First-principles data

ordered Mg0.4Cd0.6S0.8Se0.2 [I-4m2]; PET-OMat-S (machine-learned potential) (remark: without LO-TO splitting); highest-frequency Γ mode without LO–TO splitting 348 cm⁻¹
CuGaCl4 [I-4]; PBEsol (remark: doubtful; without LO-TO splitting); highest-frequency Γ mode without LO–TO splitting 369 cm⁻¹
AgSr2O2Cl [R-3m]; PBEsol (remark: without LO-TO splitting); highest-frequency Γ mode without LO–TO splitting 548 cm⁻¹
YSeF (yttrium fluoroselenide) [C2/m]; SevenNet-0+D3(BJ) (machine-learned potential) (remark: without LO-TO splitting); highest-frequency Γ mode without LO–TO splitting 305 cm⁻¹
CdAg8 [I4/mmm]; MACE-MPA-0 (machine-learned potential) (remark: without LO-TO splitting); highest-frequency Γ mode without LO–TO splitting 128 cm⁻¹
ordered Cd0.25Hg0.25Zn0.5Te0.5Se0.5 [P1]; MACE-MPA-0 (machine-learned potential) (remark: without LO-TO splitting); highest-frequency Γ mode without LO–TO splitting 188 cm⁻¹
RhIr2Nb [Cmcm]; MACE-MPA-0 (machine-learned potential) (remark: without LO-TO splitting); highest-frequency Γ mode without LO–TO splitting 206 cm⁻¹
Sr2AuZn3 [Imm2]; MACE-MPA-0 (machine-learned potential) (remark: without LO-TO splitting); highest-frequency Γ mode without LO–TO splitting 131 cm⁻¹
GaMgF5 [P-1]; PET-MAD-S 1.6 (machine-learned potential) (remark: without LO-TO splitting); highest-frequency Γ mode without LO–TO splitting 894 cm⁻¹
InGaAlSb3 [Cm], +1.5% uniaxial strain along [001]; r2SCAN (remark: without LO-TO splitting); highest-frequency Γ mode without LO–TO splitting 309 cm⁻¹
VYSe4 [I4_1/a]; PET-OMAD-S (machine-learned potential) (remark: without LO-TO splitting); highest-frequency Γ mode without LO–TO splitting 343 cm⁻¹
WY2 [I4/mmm]; r2SCAN (remark: without LO-TO splitting); highest-frequency Γ mode without LO–TO splitting 179 cm⁻¹